Calculated properties

According to DFT-r2SCAN, cubic BaPtZn$_3$ in Pm$\bar{3}$m has a formation energy of -0.51 eV atom⁻¹.

According to DFT-r2SCAN, tetragonal ordered Hf$_{2.5}$Zr$_{0.5}$Fe$_2$ in P4/mmm has a mean net atomic charge of Hf from Bader analysis of 1.04 e, a mean net atomic charge of Zr from Bader analysis of 0.09 e and a mean net atomic charge of Fe from Bader analysis of -1.32 e.

According to DFT-r2SCAN, tetragonal Mn$_2$TaGa in P4/mmm has a Mn-site μ$_{spin}$ magnitude (incl. SOC) of 3.05 Bohr magnetons and a Ta-site μ$_{spin}$ magnitude (incl. SOC) of 0.74 Bohr magnetons.

According to DFT-r2SCAN, hexagonal Y$_3$IrCu$_2$Al$_3$ in P$\bar{6}$2m has a bare plasma frequency ω$_{pl}$ of 3.86 eV, a r.m.s. Fermi speed of 3.48 ×10⁵ m/s, a bulk resistivity × electron mean free path of 12.9 ×10⁻¹⁶ Ω m², a minimum unscreened plasma frequency of 3.53 eV, a largest principal plasma frequency of 4.44 eV and a figure of merit ρλ along the optimal transport axis of 10.2 ×10⁻¹⁶ Ω m².

At the DFT-r2SCAN level, orthorhombic CaNiPd in Imma shows a cell volume per atom of 16.9 Å³ per atom.

According to DFT-r2SCAN, trigonal NaAgRhCl$_6$ in P$\bar{3}$1c has a bare plasma frequency ω$_{pl}$ of 0.84 eV, a r.m.s. Fermi speed of 1.20 ×10⁵ m/s, a bulk resistivity × electron mean free path of 89.9 ×10⁻¹⁶ Ω m², a minimum unscreened plasma frequency of 0.76 eV, a largest principal plasma frequency of 0.98 eV and a figure of merit ρλ along the optimal transport axis of 67.3 ×10⁻¹⁶ Ω m².

At the DFT-r2SCAN level, V2Mo4Ga3C3 in C2/c shows a V 3d electron count per atom (filled states) of 3.9, a vanadium 3d band centre (filled states only, Fermi level at zero) of -2.73 eV, a Mo 4d electron count per atom (filled states) of 5.2, a molybdenum 4d band centre (filled states only, Fermi level at zero) of -3.52 eV, a Ga 4s electron count per atom (filled states) of 1.1 and a gallium 4s band centre (filled states only, Fermi level at zero) of -6.91 eV.

At the DFT-r2SCAN level, orthorhombic BaAcMnS$_4$ in Cmcm shows a N(E$_F$) including spin-orbit coupling of 0.13 per eV per atom.